First-principles data

Within DFT-HSE06, InGaS2Te [Cc] (remark: doubtful: it includes the strain energy of another functional's geometry) is found to have an energy of mixing from Ga2S2Te and In2S2Te in the I41md structure of 0.357 meV/atom.